DFT results

monoclinic PdAuIn$_3$ (space group #10), 1 + 1 superlattice
functional: GGA-PBEsol
formation enthalpy: -0.33 eV atom⁻¹

BaSrOTe (space group Pma2), 2 + 2 superlattice
functional: GAM
formation enthalpy: -1.87 eV atom⁻¹

tetragonal Ba$_2$Mg$_2$BiSbH$_2$ (space group #99), 1 + 1 superlattice
functional: PET-OMat-S (machine-learned potential)
formation enthalpy: -0.66 eV atom⁻¹

monoclinic ordered Mg$_{0.25}$Cd$_{0.25}$Zn$_{0.25}$Hg$_{0.25}$Se (space group #6), 2 + 2 superlattice
functional: HSE
formation enthalpy: -0.82 eV atom⁻¹